Q: What does PBEsol give for tetragonal HfO6SrTi2 (space group P4/mmm) (pressurized to 2 GPa)?
A: The density of states within about 0.2 eV of the Fermi energy is 0.451 states/eV per atom.

Q: What does v2-sregTM give for tetragonal Au2Co5FeN2 (space group I4/mmm)?
A: The density of states within about 0.2 eV of the Fermi energy is 0.601 states/eV per atom, the spin polarisation of the electronic states near the Fermi level is -56.80 % and the largest single-site spin moment (m_max) is 2.357 μB.

Q: What does MS2 give for SrTiSb2 (space group R-3m)?
A: The density of states within about 0.2 eV of the Fermi energy is 0.313 states/eV per atom and the average band velocity magnitude at EF is 4.594 10⁵ m/s.

Task: estimate the PBEsol result for rhombohedral Al4CoCuNb2 (space group R-3m).
Answer: density of states within about 0.2 eV of the Fermi energy 0.774 states/eV per atom

Task: estimate the OFR2 result for trigonal NbSe2Te2Zr (space group P-3m1).
Answer: density of states within about 0.2 eV of the Fermi energy 0.635 states/eV per atom

Task: estimate the r2SCAN+SOC result for monoclinic Ag2BiInSn (space group C2/m).
Answer: density of states within about 0.2 eV of the Fermi energy 0.405 states/eV per atom

Q: What does PBEsol give for tetragonal Ce2MoO6 (space group I-42m) (remark: doubtful)?
A: The density of states within about 0.2 eV of the Fermi energy is 1.677 states/eV per atom.

Q: What does SCAN+rVV10 give for trigonal Pt4Si5V (space group P3m1) (+2.4% (0001) biaxial strain)?
A: The density of states within about 0.2 eV of the Fermi energy is 0.319 states/eV per atom, the energy relative to the unstrained structure is 18.75 meV/atom and the ⟨σ∥⟩ (tension positive) is 8.049 GPa.

Task: estimate the r2SCAN result for Heusler MgNi2Sb.
Answer: density of states within about 0.2 eV of the Fermi energy 0.399 states/eV per atom, average band velocity magnitude at EF 6.552 10⁵ m/s, polycrystalline shear modulus in the Voigt-Reuss-Hill approximation 47.08 GPa, aggregate Young's modulus Y (VRH) 125.9 GPa, elastic stiffness c11 159.6 GPa and elastic stiffness c12 113.6 GPa

Task: estimate the PBEsol result for WNb2Pt (space group Amm2) (on the lattice of WMo2Pt) (remark: doubtful: a control may not isolate what it is meant to, or may not be quite as described).
Answer: density of states within about 0.2 eV of the Fermi energy 0.884 states/eV per atom

Task: estimate the WC result for NiAs-type AuSn.
Answer: density of states within about 0.2 eV of the Fermi energy 0.326 states/eV per atom and average band velocity magnitude at EF 11.44 10⁵ m/s

Task: estimate the r2SCAN result for hexagonal PSc (space group P63/mmc) (NiAs-type starting geometry).
Answer: density of states within about 0.2 eV of the Fermi energy 0.120 states/eV per atom

Q: What does WC give for cubic Ba2NiPtS6 (space group Fm-3m) (pressurized to 3 GPa)?
A: The density of states within about 0.2 eV of the Fermi energy is 1.096 states/eV per atom.

Task: estimate the LDA (VWN) result for cubic Cr7Ge (space group Pm-3).
Answer: density of states within about 0.2 eV of the Fermi energy 0.969 states/eV per atom

Task: estimate the PBEsol result for TiGe (space group P4/mmm).
Answer: density of states within about 0.2 eV of the Fermi energy 0.593 states/eV per atom and average band velocity magnitude at EF 4.273 10⁵ m/s

Q: What does WC give for rhombohedral AgAu2Co3Cu2 (space group R3m)?
A: The density of states within about 0.2 eV of the Fermi energy is 1.033 states/eV per atom, the spin polarisation of the electronic states near the Fermi level is -68.96 % and the largest single-site spin moment (m_max) is 1.853 μB.

Q: What does LDA give for monoclinic Al2Co4GeSi3 (space group Cm)?
A: The density of states within about 0.2 eV of the Fermi energy is 0.303 states/eV per atom.

Task: estimate the TM result for cubic FeMnMoZn (space group F-43m).
Answer: density of states within about 0.2 eV of the Fermi energy 0.891 states/eV per atom, average band velocity magnitude at EF 1.733 10⁵ m/s, spin polarisation of the electronic states near the Fermi level -86.02 % and largest single-site spin moment (m_max) 0.963 μB

Task: estimate the r2SCAN+rVV10 result for FeNb2TeS5 (space group Cm).
Answer: density of states within about 0.2 eV of the Fermi energy 0.173 states/eV per atom and largest single-site spin moment (m_max) 2.516 μB

Task: estimate the r2SCAN result for Co7Ni (space group P-6m2).
Answer: density of states within about 0.2 eV of the Fermi energy 0.761 states/eV per atom, spin polarisation of the electronic states near the Fermi level -67.99 % and largest single-site spin moment (m_max) 1.852 μB

Q: What does r2SCAN give for a sheet of MoS6Ti2 (using the W2MoS6 cell parameters)?
A: The density of states within about 0.2 eV of the Fermi energy is 0.685 states/eV per atom.

Q: What does PBEsol give for orthorhombic Nb5PdTaTi (space group Immm) (ε = +2.4% along [100], all other strain components zero)?
A: The density of states within about 0.2 eV of the Fermi energy is 1.317 states/eV per atom, the energy relative to the unstrained structure is 6.817 meV/atom and the uniaxial stress (tension positive) is 5.633 GPa.

Task: estimate the HSE12 result for ZnIr2Ge (space group Fm-3m).
Answer: density of states within about 0.2 eV of the Fermi energy 0.123 states/eV per atom

Q: What does N12 give for Lu2IrCo (space group P4/mmm)?
A: The density of states within about 0.2 eV of the Fermi energy is 0.414 states/eV per atom, the average band velocity magnitude at EF is 5.313 10⁵ m/s, the spin polarisation of the electronic states near the Fermi level is 27.72 %, the largest single-site spin moment (m_max) is 0.580 μB, the magnetocrystalline anisotropy energy (MAE, easy axis positive) is -0.055 meV/atom and the magnetocrystalline anisotropy energy density (positive for an easy axis) is -0.496 MJ/m³.

Q: What does optB86b-vdW give for tetragonal Ag4Ba2CuGe3 (space group P-4m2) (ε_biax = +1.5% in the (001) plane, all other strains zero) (remark: doubtful)?
A: The density of states within about 0.2 eV of the Fermi energy is 0.444 states/eV per atom.

Q: What does r2SCAN+rVV10 give for tetragonal Al4Co3 (space group I4/mmm)?
A: The density of states within about 0.2 eV of the Fermi energy is 0.271 states/eV per atom, the spin polarisation of the electronic states near the Fermi level is -6.30 % and the largest single-site spin moment (m_max) is 1.542 μB.

Task: estimate the PBEsol+SOC result for rhombohedral KO2Sm (space group R-3m).
Answer: density of states within about 0.2 eV of the Fermi energy 1.555 states/eV per atom, largest single-site spin moment (m_max) 4.978 μB and largest magnitude of the atomic orbital moment μL 1.845 μB

Q: What does v2-sregTM give for orthorhombic AlB4Ga (space group Immm)?
A: The density of states within about 0.2 eV of the Fermi energy is 0.134 states/eV per atom.

Task: estimate the r2SCAN+D3(BJ) result for rhombohedral AuLaSTe (space group R-3m).
Answer: density of states within about 0.2 eV of the Fermi energy 0.023 states/eV per atom

Q: What does PBEsol give for monoclinic Nb3Ni2Si4Ta (space group Cm)?
A: The density of states within about 0.2 eV of the Fermi energy is 0.270 states/eV per atom.

Q: What does LAK give for tetragonal GeIn2O6Zn (space group P4/mmm)?
A: The density of states within about 0.2 eV of the Fermi energy is 0.127 states/eV per atom.

Q: What does r2SCAN give for a sheet of NbTe4W (εyy = +2%, other strain components zero, y in-plane and ⊥ shortest lattice vector)?
A: The density of states within about 0.2 eV of the Fermi energy is 0.589 states/eV per atom, the energy relative to the unstrained structure is 3.219 meV/atom and the in-plane uniaxial stress (+ tensile, − compressive) is 1.543 N/m.